Compound & Symmetry & Theory & Result \\
\hline
C5H4Cl2Cu3N3 & P21/m & r2SCAN+rVV10 & copper 3d occupation number per atom 9.7; band center ε_3d − E_VBM of occupied Cu states -1.38 eV; carbon 2p occupation number per atom 2.5; band center ε_2p − E_VBM of occupied C states -6.19 eV; nitrogen 2p occupation number per atom 3.4; band center ε_2p − E_VBM of occupied N states -5.62 eV \\
CsNaPtBr6 & P312 & r2SCAN+rVV10 & magnitude of the Na quadrupole coupling constant 1.12 MHz; highest pure quadrupole resonance frequency of sodium 0.560 MHz; Br-site V_zz 58.2 ×10²¹ V/m²; EFG asymmetry parameter η at the Br site 0.12; magnitude of the Br quadrupole coupling constant 434 MHz; highest pure quadrupole resonance frequency of bromine 218 MHz \\